According to HISS, a substitutional S impurity at the Se site (site 3 of 3) in WSe6ICl6 (P-1) (substituted fraction x = 1/12) has a density of states within about 0.4 eV of the Fermi level of 0.205 states/eV per atom. According to HSEsol, W2RhCo (I4/mmm) has a density of states within about 0.4 eV of the Fermi level of 0.375 states/eV per atom. At the r²SCAN level, TaPt2Si3 (Pmc21) shows a density of states within about 0.4 eV of the Fermi level of 0.280 states/eV per atom. At the GGA-PBEsol level, a neutral Pd vacancy (site 2 of 2) in Pd2AgB (R3m) (28-site supercell) shows a density of states within about 0.4 eV of the Fermi level of 0.259 states/eV per atom. According to HSE, Pd8TaIn7 (Cmmm) (intermediate pair configuration) has a density of states within about 0.4 eV of the Fermi level of 0.343 states/eV per atom. According to BLYP, VNi (P4/nmm) has a density of states within about 0.4 eV of the Fermi level of 0.973 states/eV per atom. According to BEEF-vdW, TiTaNb (P3m1) has a density of states within about 0.4 eV of the Fermi level of 1.477 states/eV per atom. At the r²SCAN level, neutral antisite Pt on the Co sublattice (site 1 of 2) in Co4PtNi3 (Pmma) (32-site supercell) shows a density of states within about 0.4 eV of the Fermi level of 0.834 states/eV per atom, a spin polarisation near the Fermi level of -68.04 %, a net spin moment of the cell of 39.71 μB and a largest spin moment on one atom of 2.060 μB. At the WC level, As substituting for P in CaRh2P2 (I4/mmm) (10% As) shows a density of states within about 0.4 eV of the Fermi level of 0.548 states/eV per atom. According to HSE, a neutral S vacancy (next to 2 Cu and 2 Rh) in Rh3Cu3S8 (R-3m) (28-site supercell) has a density of states within about 0.4 eV of the Fermi level of 0.363 states/eV per atom. At the r²SCAN level, neutral antisite Nb on the Co sublattice (next to 6 Co, 2 Nb, 2 Ni and 2 Ta) in TaNbCo5Ni (P4/mmm) (32-site supercell) (remark: doubtful: the cells may be in different spin or electronic states, so their differences needn't come from the stated change) shows a density of states within about 0.4 eV of the Fermi level of 0.625 states/eV per atom and a net spin moment of the cell of 9.835 μB. According to r2SCAN+SOC, a neutral Pd-on-Au antisite in PdAu2Ag5 (Pbam) (32-atom cell) has a density of states within about 0.4 eV of the Fermi level of 0.274 states/eV per atom. At the GGA-PBEsol level, a substitutional Co impurity at the Pt site in RuPt2Al4 (R-3m) (substituted fraction x = 1/8) shows a density of states within about 0.4 eV of the Fermi level of 0.382 states/eV per atom. According to HSE, neutral antisite U on the W sublattice in U2W (I4/mmm) (27-site supercell) has a density of states within about 0.4 eV of the Fermi level of 1.343 states/eV per atom. According to r2SCAN+SOC, neutral antisite Ta on the In sublattice in Ta3In (Pm-3n) (32-site supercell) has a density of states within about 0.4 eV of the Fermi level of 1.046 states/eV per atom. According to r²SCAN, Ni6In2SnSb (P2) has a density of states within about 0.4 eV of the Fermi level of 0.585 states/eV per atom. According to WC, neutral antisite Ag on the Cu sublattice (14-fold site) in Ag2Cu3Al8 (Cmmm) (26-site supercell) has a density of states within about 0.4 eV of the Fermi level of 0.260 states/eV per atom. According to HSE03, Au6Ag2Zn3 (C2/m) has a density of states within about 0.4 eV of the Fermi level of 0.228 states/eV per atom. According to HSE, a substitutional Lu impurity at the Ca site in CaCo3B2 (P6/mmm) (substituted fraction x = 1/6) has a density of states within about 0.4 eV of the Fermi level of 0.166 states/eV per atom. At the r2SCAN+SOC level, Bi substituting for Si (14-fold site) in Ti2NbSi6 (C222) (1 in 24) shows a density of states within about 0.4 eV of the Fermi level of 0.298 states/eV per atom. According to WC, neutral antisite Cu on the Ir sublattice in NbIrCu4 (F-43m) (24-site supercell) has a density of states within about 0.4 eV of the Fermi level of 0.446 states/eV per atom. According to r²SCAN, Cl substituting for P in EuPdP (P63/mmc) (1 in 8) has a density of states within about 0.4 eV of the Fermi level of 2.065 states/eV per atom, a spin polarisation near the Fermi level of 86.03 %, a net spin moment of the cell of 53.7 μB and a largest spin moment on one atom of 6.755 μB. At the HISS level, TaNi7As2 (I4/mmm) shows a density of states within about 0.4 eV of the Fermi level of 0.500 states/eV per atom. At the HSE level, Hf3Zr4TiN8 (R-3m) shows a density of states within about 0.4 eV of the Fermi level of 0.279 states/eV per atom. At the mTASK level, Ni2Co5Ru3 (Amm2) shows a density of states within about 0.4 eV of the Fermi level of 0.888 states/eV per atom, a spin polarisation near the Fermi level of -32.34 % and a largest spin moment on one atom of 2.096 μB. At the GGA-PBEsol level, a substitutional Au impurity at the Ir site in SrLaIr (P21/m) (substituted fraction x = 1/8) shows a density of states within about 0.4 eV of the Fermi level of 0.621 states/eV per atom. At the v2-sregTM level, a substitutional Ir impurity at the Pt site in Ra2ScPtO6 (Fm-3m) (substituted fraction x = 1/4) (remark: doubtful: the cells may be in different spin or electronic states, so their differences needn't come from the stated change) shows a density of states within about 0.4 eV of the Fermi level of 0.454 states/eV per atom. According to DFT-LDA, Ti3Ir2RhIn3 (P-62m) (remark: doubtful: the average over energy may be far from the value at the Fermi level itself, and can even change the other way) has a density of states within about 0.4 eV of the Fermi level of 0.668 states/eV per atom. According to WC, a substitutional Zn impurity at the Ga site in AuGa (Pnma) (substituted fraction x = 1/16) has a density of states within about 0.4 eV of the Fermi level of 0.264 states/eV per atom. According to SOGGA, a substitutional Ca impurity at the Sr site in Sr2Au4Ge3Sb (C222) (substituted fraction x = 1/6) has a density of states within about 0.4 eV of the Fermi level of 0.377 states/eV per atom. At the HSE level, a substitutional Mo impurity at the Ti site in Ti3IrPdIn3 (P-6) (substituted fraction x = 1/9) shows a density of states within about 0.4 eV of the Fermi level of 0.467 states/eV per atom. At the GGA-PBEsol level, a neutral Mo vacancy in TaNb2W4Mo (Pmmm) (32-atom cell) shows a density of states within about 0.4 eV of the Fermi level of 0.628 states/eV per atom.